α-cristobalite SiO2(101) slab bearing 4.9 single silanols (≡Si-OH) per square nanometer of surface, band of the O-H stretch of weakly hydrogen-bonded OH bonded to Si (the lower in wavenumber of 2 such; one mode per cell) at the reacting site before the step O-HfBr3* + H → O-HfBr2* + HBr (earlier: HfBr4 binds at O-H and loses Br as HBr), computational cell 1.6 nm² in area by rev-vdW-DF2 (remark: such values missed their lab check in r2SCAN+rVV10) → harmonic wavenumber 3478 cm-1